Relaxed structures from a DFT study of C on Si's site next to a vacancy of N in Si3N4 (P63/m)

They can include metastable forms and reference structures, such as a clean host or a free molecule. Learned potentials proposed many of the starting structures, and made any amorphous part.

A periodic cell (CN95Si71, charge -2, net moment 1 μB), relaxed in HSE06:
167
Lattice="0 -13.173 0 11.4082 -6.5865 0 -3.8027 6.5865 11.6245" pbc="T T T"
N 8.658 -15.383 0.712
Si 10.037 -14.333 0.719
N 5.252 -12.954 0.729
N 1.365 -11.24 0.747
N 8.965 -11.214 0.722
Si -0.194 -10.514 0.728
Si 7.378 -10.511 0.71
N 0.009 -8.788 0.725
N 4.806 -8.766 0.726
N 7.59 -8.798 0.696
Si 1.594 -8.1 0.722
Si 9.191 -8.128 0.707
Si 6.219 -7.765 0.7
N 1.391 -6.378 0.726
N 9.019 -6.389 0.721
N 5.175 -4.654 0.719
N 0.955 -2.198 0.742
Si 5.43 -14.664 0.765
Si 3.58 -3.905 0.767
N 3.888 -2.224 1.083
Si 0.18 -2.666 2.095
N 10.389 -17.58 2.189
Si 7.871 -15.862 2.18
N 6.367 -15.05 2.185
N 9.971 -13.385 2.173
Si 5.179 -12.031 2.18
Si 2.128 -11.733 2.235
Si 9.805 -11.652 2.179
N 3.761 -11.042 2.196
N 6.569 -10.989 2.18
Si 3.989 -9.311 2.167
N 2.428 -8.553 2.176
N 9.957 -8.601 2.175
N 6.218 -6.823 2.159
Si 1.353 -5.435 2.185
Si 8.999 -5.445 2.176
Si 6.035 -5.104 2.16
N 2.793 -4.475 2.201
N -0.022 -4.41 2.217
N 7.617 -4.402 2.176
C 3.428 -1.747 2.343
Si 2.113 -0.785 3.219
N 4.017 -2.356 3.497
Si 5.515 -14.687 3.64
Si 10.025 -14.306 3.638
N 5.238 -12.976 3.645
N 8.963 -11.215 3.637
Si -0.233 -10.453 3.645
Si 7.384 -10.507 3.633
N 4.805 -8.782 3.62
N 7.582 -8.795 3.642
N -0.01 -8.748 3.633
Si 1.593 -8.111 3.633
Si 9.174 -8.123 3.62
Si 6.209 -7.762 3.621
N 1.401 -6.388 3.638
N 9.02 -6.39 3.632
N 5.209 -4.749 3.636
Si 3.647 -4.031 3.628
N 0.926 -2.049 3.558
N 8.668 -15.387 3.65
N 1.365 -11.065 3.67
N 2.371 -0.186 4.938
Si 0.207 -2.621 5.022
Si 5.179 -12.019 5.089
Si 2.203 -11.634 5.068
N 3.804 -10.974 5.096
N 6.584 -11 5.094
Si 4.01 -9.262 5.087
N 2.435 -8.542 5.091
N -1.41 -6.777 5.088
N 6.206 -6.829 5.092
Si 1.374 -5.423 5.078
Si 8.997 -5.445 5.086
Si 6.037 -5.11 5.094
Si -1.582 -5.047 5.088
N 0.012 -4.355 5.06
N 2.804 -4.433 5.079
N 7.615 -4.413 5.087
Si 7.855 -2.703 5.105
N -1.405 -1.977 5.081
N 6.288 -1.966 5.106
N -1.028 2.183 5.095
Si 2.424 -1.141 6.407
N 8.647 -15.369 6.55
N 5.211 -12.969 6.538
N 1.373 -11.203 6.534
N 8.991 -11.2 6.545
Si -0.21 -10.492 6.545
Si 7.405 -10.51 6.545
N 0.006 -8.779 6.533
N 4.816 -8.765 6.544
Si 1.591 -8.099 6.542
Si 9.192 -8.112 6.538
Si 6.226 -7.759 6.549
N 1.408 -6.374 6.531
N 9.017 -6.385 6.542
N 5.186 -4.623 6.53
Si 3.602 -3.906 6.522
N 1.015 -2.153 6.488
N 3.813 -2.189 6.456
Si 5.408 -1.52 6.533
N 7.604 -8.793 6.553
Si -1.379 -7.733 6.551
N 2.408 -0.216 7.915
Si 5.183 -12.017 7.992
N 3.8 -10.979 7.99
N 6.584 -10.997 7.994
Si 4.002 -9.263 7.995
N 2.424 -8.554 7.996
N -1.41 -6.803 7.98
N 6.19 -6.792 7.991
Si 1.385 -5.427 7.987
Si -1.588 -5.085 8.018
Si 6.018 -5.062 7.994
N 0.007 -4.386 7.978
N 2.786 -4.395 7.969
N 7.607 -4.389 7.982
Si 0.215 -2.668 7.957
Si 7.835 -2.665 8.02
N -1.37 -1.959 7.983
N 6.232 -1.974 7.982
Si -2.42 1.161 7.996
Si 2.21 1.505 7.975
N -1.013 2.174 7.997
Si 7.406 -10.488 9.446
N 4.807 -8.759 9.449
N 7.596 -8.765 9.444
Si 6.213 -7.735 9.45
N 1.461 -6.373 9.429
N -2.42 -4.554 9.441
N 5.166 -4.625 9.438
Si 3.581 -3.917 9.439
N 1.012 -2.155 9.412
N 3.797 -2.2 9.398
Si -2.212 -1.513 9.44
Si 5.393 -1.529 9.436
Si 2.425 -1.157 9.386
N -2.383 0.215 9.447
N 5.206 0.203 9.438
N 1.374 1.944 9.432
N 0.011 -8.792 9.472
Si 1.579 -8.099 9.457
Si -1.375 -7.702 9.53
Si -0.206 2.682 9.456
N -2.78 4.417 9.455
N -1.243 -6.703 10.799
Si 5.191 -12.024 10.895
N 3.798 -10.991 10.893
N 6.585 -10.993 10.895
Si 4.005 -9.276 10.904
N 2.409 -8.574 10.919
N 6.185 -6.79 10.899
Si 1.324 -5.436 10.892
Si -1.571 -5.122 10.896
Si 6.023 -5.053 10.894
N 2.763 -4.413 10.883
N 7.601 -4.39 10.867
N 0 -4.342 10.905
Si 0.21 -2.657 10.879
N 6.2 -1.989 10.873
N -1.37 -1.94 10.892
N 2.393 -0.227 10.864
Si -2.428 1.179 10.903
Si 2.204 1.497 10.888
N -0.999 2.181 10.917
Si -3.561 3.955 10.957

A periodic cell (CN95Si71, charge -3), relaxed in HSE06:
167
Lattice="0 -13.173 0 11.4082 -6.5865 0 -3.8027 6.5865 11.6245" pbc="T T T"
N 8.629 -15.331 0.727
Si 5.382 -14.696 0.722
Si 10.044 -14.333 0.726
N 5.197 -12.968 0.723
N 1.384 -11.2 0.718
N 8.978 -11.227 0.726
Si -0.211 -10.508 0.713
Si 7.394 -10.501 0.726
N 0.021 -8.785 0.717
N 4.857 -8.758 0.741
Si 1.623 -8.11 0.706
Si 9.184 -8.114 0.721
Si 6.266 -7.704 0.741
N 1.411 -6.38 0.718
N 9.085 -6.384 0.741
N 5.18 -4.55 0.727
Si 3.6 -3.9 0.717
N 0.991 -2.158 0.713
N 3.783 -2.18 0.714
Si 2.405 -1.14 0.729
N 7.619 -8.809 0.784
N 10.391 -17.567 2.177
Si 7.813 -15.855 2.17
N 6.234 -15.133 2.174
N 2.38 -13.383 2.182
N 10.011 -13.38 2.181
Si 5.177 -12.024 2.179
Si 2.209 -11.661 2.183
Si 9.819 -11.653 2.176
N 3.802 -10.98 2.173
N 6.589 -11.017 2.182
Si 4.031 -9.263 2.166
N 10.027 -8.567 2.183
N 2.442 -8.546 2.173
Si 1.385 -5.426 2.171
Si 8.996 -5.434 2.173
Si 6.009 -5.092 2.151
N 0 -4.39 2.17
N 2.78 -4.403 2.171
N 7.609 -4.398 2.171
Si 0.209 -2.667 2.185
N 6.184 -6.806 2.261
N 8.623 -15.35 3.629
Si 5.386 -14.696 3.632
Si 10.026 -14.328 3.634
N 5.219 -12.97 3.631
N 1.376 -11.187 3.622
N 8.978 -11.207 3.63
Si -0.202 -10.494 3.629
Si 7.386 -10.503 3.635
N 0.004 -8.772 3.63
N 4.816 -8.785 3.646
Si 1.6 -8.101 3.625
Si 9.187 -8.112 3.632
N 1.415 -6.373 3.626
N 9.024 -6.382 3.632
N 5.178 -4.615 3.626
Si 3.595 -3.902 3.628
N 1.017 -2.179 3.629
N 3.803 -2.195 3.614
N 7.596 -8.789 3.662
Si 6.207 -7.75 3.669
Si 2.418 -1.134 3.694
Si 5.16 -12.026 5.091
Si 2.195 -11.711 5.092
N 3.79 -10.987 5.078
N 6.579 -11.004 5.086
Si 4.002 -9.285 5.09
N 2.43 -8.545 5.079
N -1.42 -6.787 5.084
N 6.174 -6.797 5.119
Si 1.385 -5.418 5.083
Si 8.986 -5.431 5.081
Si -1.585 -5.056 5.085
Si 5.996 -5.067 5.085
N 0.002 -4.379 5.079
N 2.787 -4.399 5.084
N 7.598 -4.397 5.084
Si 7.808 -2.679 5.083
Si 0.223 -2.641 5.102
N -1.391 -1.976 5.082
N 6.233 -1.97 5.08
N 2.391 -0.212 5.096
N -1.033 2.192 5.075
N 8.606 -15.341 6.54
N 5.25 -12.966 6.541
N 1.372 -11.156 6.511
N 8.971 -11.21 6.536
Si -0.195 -10.498 6.528
Si 7.384 -10.502 6.541
N -0.018 -8.773 6.532
N 4.81 -8.79 6.549
Si 1.583 -8.12 6.533
Si 9.2 -8.113 6.545
Si -1.394 -7.74 6.54
N 1.393 -6.393 6.522
N 9.012 -6.382 6.535
N 5.166 -4.599 6.536
Si 3.578 -3.847 6.546
N 0.979 -2.141 6.546
N 3.805 -2.145 6.539
Si 5.38 -1.521 6.54
N 7.598 -8.784 6.55
Si 6.206 -7.756 6.557
Si 2.393 -1.094 7.018
Si 2.222 1.236 7.903
Si 5.185 -12.032 8.001
N 3.784 -11.041 7.981
N 6.587 -10.994 7.997
Si 3.985 -9.328 7.993
N 2.426 -8.557 7.986
N -1.42 -6.8 7.997
N 6.194 -6.79 7.994
Si 1.367 -5.442 7.977
Si -1.595 -5.068 7.992
Si 6.002 -5.059 7.987
N 2.779 -4.457 7.969
N -0.011 -4.407 7.973
N 7.599 -4.384 7.989
Si 0.242 -2.676 7.996
Si 7.787 -2.658 7.999
N -1.38 -1.985 7.998
N 6.207 -1.97 8.004
Si -2.424 1.163 7.985
N -1.022 2.175 7.976
C 2.465 -1.536 8.866
N 0.009 -8.816 9.439
N 4.814 -8.757 9.427
Si 1.589 -8.113 9.437
Si 6.221 -7.747 9.441
N 1.389 -6.388 9.438
N -2.428 -4.611 9.445
N 5.169 -4.64 9.447
Si 3.568 -3.928 9.423
N 1.144 -2.157 9.378
N 3.689 -2.234 9.353
Si -2.198 -1.522 9.443
Si 5.262 -1.534 9.435
N -2.399 0.209 9.437
N 5.234 0.197 9.442
N 1.378 1.824 9.394
Si -0.154 2.611 9.421
N -2.797 4.42 9.449
Si 7.386 -10.504 9.456
N 7.608 -8.782 9.455
Si -1.371 -7.761 9.45
Si 0.332 -2.596 10.846
N 6.568 -11.005 10.898
N 3.807 -10.928 10.879
Si 4.016 -9.247 10.89
N 2.43 -8.533 10.894
N -1.395 -6.779 10.89
N 6.203 -6.8 10.897
Si 1.374 -5.426 10.891
Si 6.01 -5.074 10.893
Si -1.56 -5.038 10.89
N 2.798 -4.447 10.9
N 7.603 -4.392 10.894
N 0.026 -4.346 10.877
Si 7.778 -2.666 10.887
N -1.325 -1.952 10.878
N 6.171 -2.01 10.875
Si 5.119 1.133 10.897
Si -2.413 1.163 10.888
Si 2.238 1.452 10.895
N -1.01 2.174 10.885
N 2.622 -0.092 11.145
